Calculations on AlCrF₅ (C2/c) with DFT (PBE) yield a D_calc of 3.19 g/cm^3, an E_compound − E_competing phases of 67 meV/atom and a cohesive energy of the solid of 4.86 eV per atom.